First-principles data

## an O vacancy holding one H in amorphous In-Sn-Zn oxide (In:Sn:Zn = 4:1:1), Fermi level at the conduction band minimum, against ½O2 and ½H2
r²SCAN results
remark: a learned potential made the glass; not checked against measurements; some of its traps are shallow in r2SCAN, and may ionise in a larger cell; at some sites another trap is over 1 eV lower
standard deviation of the site-dependent formation energy for the charge state q = -1: 0.74 eV

## single hydrogen atom at an oxygen vacancy site in amorphous In-W-Zn oxide, cation ratio In:W:Zn = 3:1:2, E<sub>F</sub> at the conduction band edge, referenced to half the total energies of O<sub>2</sub> and H<sub>2</sub>
r²SCAN results
remark: a learned potential made the glass; not checked against measurements; single trapped electrons weren't searched, and may be lower in hybrids; at some sites another trap is over 1 eV lower
standard deviation of the site-dependent formation energy for the charge state q = -1: 0.65 eV

## amorphous indium zinc oxide (1:5 In:Zn) with one O replaced by Cl, E<sub>F</sub> at the conduction band edge, referenced to half the total energies of Cl<sub>2</sub> and O<sub>2</sub>
HISS results
remark: a learned potential made the glass; not checked against measurements; the sites that gave a value needn't be typical; some sites trap no further electrons; some of its traps are shallow in r2SCAN, and may ionise in a larger cell
standard deviation of the site-dependent formation energy for the charge state q = -1: 1.16 eV